Calculated properties

Calculations on SiHCl3 adsorbed on Si-terminated CoSi2(111) precovered with 4.0 cyclopentadienyl (Cp) per nm² (1.49 nm² cell) with rev-vdW-DF2 (remark: the layer has a lower arrangement that the search missed) yield an adsorbate net charge from Bader charge analysis of -0.01 e, a ΔΦ (after minus before adsorption) of 0.11 eV and an ω_max of the adsorbate (harmonic) of 2264 cm^-1.

With rev-vdW-DF2, we obtain for COOH adsorbed on Ir(211) precovered with 1.6 acac per nm² (1.82 nm² cell, acac: acetylacetonate) (remark: the layer has a lower arrangement that the search missed; the search may have missed a lower arrangement of the layer) an adsorbate net charge from Bader charge analysis of -0.31 e, a ΔΦ (after minus before adsorption) of 0.07 eV and an ω_max of the adsorbate (harmonic) of 3525 cm^-1.

With rev-vdW-DF2, we obtain for F-precovered Rh(111) (9.9 F per nm²) with adsorbed CH3CH2O (1.01 nm² cell) an adsorbate net charge from Bader charge analysis of -0.18 e, a ΔΦ (after minus before adsorption) of -0.88 eV and an ω_max of the adsorbate (harmonic) of 3048 cm^-1.

With rev-vdW-DF2, we obtain for H adatom on Mo(321) precovered with 6.3 Br atoms per nm² (1.11 nm² cell) an adsorbate net charge from Bader charge analysis of -0.42 e, a ΔΦ (after minus before adsorption) of -0.01 eV and an ω_max of the adsorbate (harmonic) of 1136 cm^-1.

With r²SCAN+rVV10, we obtain for octafluorocyclobutane adsorbed on fluorinated rutile TiO2(110), with 5.2 terminal F and 5.2 bridging F per nm² (coverage 0.87 per nm², intact) (remark: the surface is metastable, as it has a lower form) a Q_Bader(adsorbate), net of 0.00 e and a vacuum level shift ΔE_vac due to adsorption of -0.10 eV.

With rev-vdW-DF2, we obtain for Ru(CO)2 adsorbed on RuAl(110) exposing both Al and Ru atoms an adsorbate net charge from Bader charge analysis of -1.80 e, an adsorption-induced work function shift Δφ for a surface area of 1.01 nm² per adsorbate of 0.28 eV and an ω_max of the adsorbate (harmonic) of 1436 cm^-1.

Calculations on CH3C(CH2)N adsorbed on Al/Cu-terminated θ-CuAl2 (101) slab with rev-vdW-DF2 yield an adsorbate net charge from Bader charge analysis of -1.65 e, an adsorption-induced work function shift Δφ for a surface area of 1.41 nm² per adsorbate of -0.48 eV and an ω_max of the adsorbate (harmonic) of 3029 cm^-1.

With rev-vdW-DF2, we obtain for HCl* on Mo3Si(110) (Si-terminated) with 8.9 Cl per nm² pre-adsorbed (1.35 nm² cell) an adsorbate net charge from Bader charge analysis of -0.01 e, a ΔΦ (after minus before adsorption) of 0.19 eV and an ω_max of the adsorbate (harmonic) of 2728 cm^-1.